PET-OMAD-S (machine-learned potential) gives Al2SSn (I-42d, no. 122) (remark: without LO-TO splitting) a highest zone-center phonon of 335 cm⁻¹.